RPBE//r²SCAN+rVV10 run on α-AlF3(01-12), six-coordinated site, reaction Al* + 3 F* + SiH4(g) → Al vacancy + AlHF2(g) + SiH3F(g) at a top Al atom (originally bonded to 6 F), 1.92 nm² cell (remark: r2SCAN+rVV10 missed its lab check on which materials etch) finished: overall reaction energy per atom removed = 3.77 eV
r²SCAN+rVV10 run on fluorinated (-111) surface of monoclinic HfO2 with 18.3 F atoms per nm², reaction Hf* + 4 F* + PEt3(g) → Hf vacancy + HfF4(PEt3)(g) at a top Hf atom (originally bonded to 6 F; already out on the surface, 6.3 Å from its lattice site), in a rebuilt form of the surface, 1.31 nm² cell (remark: not checked against measurements; the surface has many rebuilt forms, and lower ones may exist; the surface is metastable, as it has a lower form) finished: overall reaction energy per atom removed = 1.53 eV
r²SCAN+rVV10 run on HfF4(100) + 1 HfF4 unit, reaction Hf* + 4 F* + 3 Si(CH3)3(OCH3)(g) → HfF(OCH3)3(g) + 3 SiF(CH3)3(g) at the added Hf atom (originally bonded to 6 F), 1.52 nm² cell (remark: this method missed its lab check on which materials etch) finished: overall reaction energy per atom removed = 1.79 eV